crystal & symmetry & theory & result \\
\hline
ordered InP0.25As0.75 & I-42m & PBEsol & energy relative to the P-4m2 order -0.811 meV/atom \\
HfZr2Al & Fm-3m & PET-OMat-S (machine-learned potential) & elastic constant C11 81.58 GPa; elastic constant C12 97.73 GPa; elastic constant C44 51.96 GPa \\